{"compound": "Heusler YPd2Sn", "system": "at 7.5 GPa", "method": "HSEsol", "remark": "without LO-TO splitting", "highest Γ-point phonon frequency [1/cm]": 195}